First-principles data

PBEsol ΔSCF on r²SCAN+rVV10 geometries predicts that a surface Ga atom (bonded to 3 As, and to As of the adsorbate; 0.5 Å below the adsorbate-free surface's top heavy atom) beside intact adsorbed AsH3 on bare GaAs(110) surface (surface coverage 0.74 nm⁻²) (remark: its lab check passed, but had no case like this) has a core-level Ga 2p3/2 binding-energy shift (relative to the substrate's own line) of 0.17 eV.

r2SCAN gives an O atom (bonded to 3 Ga; 3.86 Å from the defect) at an O vacancy holding one H (charge -1; as H on metal; the missing O was bonded to 3 In and 1 Ga; nearest metals Ga at 1.5 Å, In at 2.4 Å, In at 2.4 Å, In at 2.5 Å and Ga at 3.6 Å) in amorphous InGaO_x (In/Ga = 1/1) (remark: not checked against measurements; a learned potential made the glass; it may ionize in a larger cell; metals trap two of the electrons, and in HSE06 such forms are almost never as stable as charge +1; without the cell's charged background, about 0.2 eV higher per unit of positive charge; with the core hole its sign may differ) an initial-state O 1s binding-energy shift (relative to its element's mean in the defect-free film) of 0.21 eV and an initial-state O 1s binding-energy shift (relative to the same atom without the defect) of -0.14 eV.

ωB97M-V//ωB97X-D3(BJ) gives the reactant complex of the gas-phase abstraction ScCp2Cl + H → ScCp2 + HCl (multiplicity: doublet) (remark: not checked against measurements) an enthalpy at 298 K relative to the separated reactants of -12.2 kJ/mol.

optB86b-vdW on r²SCAN geometries gives solute Nb atoms in hexagonal pentatitanium trisilicide in P6_3/mcm (chemical-potential range limited by precipitation of the pure elements or by vacancies forming spontaneously, without other compounds as competing phases) (remark: the same calculation in r2SCAN missed its lab check) an equilibrium activation energy of diffusion by Ti vacancies, from its most stable site (Ti-rich) of 5.81 eV and an equilibrium activation energy of diffusion by Ti vacancies, from its most stable site (Si-rich) of 4.57 eV.

r²SCAN+rVV10 gives the reaction H2O → OH* + H* (dissociative adsorption) on bare rutile TiO2(110) (surface supercell of 1.15 nm²) (remark: not checked against measurements; sensitive to the slab's thickness) an adsorption energy before reaction (negative if bound) of -1.13 eV and a reaction energy (from the separated reactants to the product) of -1.24 eV.

HSE06-D3//r²SCAN+rVV10 predicts that CH4 adsorbate on a clean InAs(110) substrate (0.64 intact molecules per nm²) (remark: the same calculation in r2SCAN+rVV10 missed its lab check) has an adsorption energy (negative if bound) of -0.25 eV.

HSE06 ΔSCF gives an O atom (bonded to 2 Si at 1.69 to 1.70 Å, 1 Hf at 2.52 Å and 1 Zr at 2.79 Å; 2.8 Å from the defect's centre; 0.4 Å into the amorphous SiO2 from the interface) at an O vacancy with added Cl (charge +1; 0.1 Å into the amorphous SiO2 from the interface) in a stack of o-phase Hf0.5Zr0.5O2(100) on an amorphous SiO2 layer (remark: atoms' shifts narrowly missed their lab check; one small model of the interface; the alloy is an ordered stand-in; includes this model's interface dipole) a core-level O 1s binding-energy shift (relative to the mean line inside the orthorhombic Hf0.5Zr0.5O2 without the defect) of 2.41 eV.

HSE06 on r²SCAN geometries predicts that Ir_i in amorphous GeO2 (εF = Eg/2, referenced to the VBM) (remark: not checked against measurements; a learned potential made the glass) has a most stable charge state of 1 e.

r²SCAN on HSE06 geometries gives a Rh atom occupying a Si lattice site in beta-silicon carbide (3C polytype, charge -1, spin 1, about Cs symmetry, nucleus: C with 3 Si at 1.84 to 1.87 Å and 1 Rh at 2.02 Å, 2.02 Å from the atom with the most spin, the higher in isotropic coupling's size of 2 such) (remark: the ground state is unsure; in a test radical the isotropic part was over 25% off the all-electron value) an isotropic ¹³C hyperfine coupling a of 4.91 MHz and an axial ¹³C hyperfine coupling b (A∥ = a + 2b) of 4.78 MHz.

PBEsol predicts that a defect pair of O in an interstitial position and the vacancy in cubic niobium in Im-3m (remark: not checked against measurements) has a formation energy relative to that of O's most stable site of 2.04 eV.

r2SCAN predicts that hydrogen interstitial defect in a-In-Al-O, In/Al = 2/1 (charge +1 (hydroxyl), O–In bond lengths 2.16, 2.22 and 2.37 Å, H to next O 1.75 Å) (remark: a learned potential made the glass; this method's wavenumbers just missed their lab check) has a harmonic O-H stretch wavenumber of 3328 cm-1, a O-H bond length of 0.983 Å and a Bader charge of H of 0.62 e.

r²SCAN with semicore states gives an O atom (bonded to 1 In, 1 Ga and 2 Zn at 1.83 to 2.15 Å) in amorphous multicomponent oxide with In, Ga and Zn cations in a mole ratio of 1:3:2 (quenched sample no. 6, free of defects) (remark: such values missed their lab check; a learned potential made the glass) a quadrupole coupling C_Q of ¹⁷O of -2.59 MHz.

RPBE//rev-vdW-DF2 gives Si2H6* dissociation into SiH3SiH2* and H* on Si-terminated TaSi2(10-12) with 7.9 preadsorbed Br atoms per nm² (A = 1.53 nm²) (remark: the surface itself rearranges; it may split as it lands; the layer has a lower arrangement that the search missed; the saddle has no imaginary mode on a rigid slab; the layer rearranges into a higher form than its reference, and a lower one may exist; may include a further rebuilding of the surface; DFT didn't follow the whole path; the reactant is unbound in this method, so this means little) an activation barrier from the adsorbed reactant of 1.97 eV.

PBEsol gives the band of the O-H stretch of hydrogen-bonded OH bonded to Si (the lower in wavenumber of 2 such; one mode per cell) at the reacting site after the step O-Hf(C5H5)(NMe2)2* → O-HfH(C5H5)(NMe2)* + MeN=CH2 (earlier: HfCp(NMe2)3 binds at O-H and loses NMe2 as HNMe2) on hydroxylated α-cristobalite SiO2(101) (single silanols, 4.9 OH/nm²) (simulation cell of 1.6 nm²) (remark: the product may have lower forms) a mean length of the stretching bonds of 0.992 Å.

LDA predicts that a perovskite SrZrO3 supercell of 8 formula units with 2 Zr replaced by Ga and 1 O removed (lowest-energy configuration found, zero stress, Amm2, pseudocubic axes a ≤ b ≤ c) (remark: not checked against measurements; its symmetry isn't settled; includes local shifts around the defects) has a mean polar displacement of Zr along a of 0.009 Å, a mean polar displacement of Zr along b of 0.009 Å and a mean polar displacement of Zr along c of 0.000 Å.

G0W0@ωB97X-D3(BJ)//ωB97X-D3(BJ) predicts that gaseous Ni(OMe) (name: methoxonickel) (remark: not checked against measurements) has a binding energy of occupied level 1 (counted from the highest, with levels of like energy grouped) of 7.8 eV, a binding energy of occupied level 2 (counted from the highest, with levels of like energy grouped) of 8.6 eV, a binding energy of occupied level 3 (counted from the highest, with levels of like energy grouped) of 8.7 eV, a binding energy of occupied level 4 (counted from the highest, with levels of like energy grouped) of 9.0 eV, a binding energy of occupied level 5 (counted from the highest, with levels of like energy grouped) of 9.1 eV and a binding energy of occupied level 6 (counted from the highest, with levels of like energy grouped) of 9.3 eV.